Simulation summary

Y-V-Co compound YV5Co3 (Pmm2) by DFT-r2SCAN → net magnetic moment μ 0.09 μB/atom
Ga4Ge3 (gallium germanide) (C2/c) by DFT-r2SCAN → E_form 0.04 eV/atom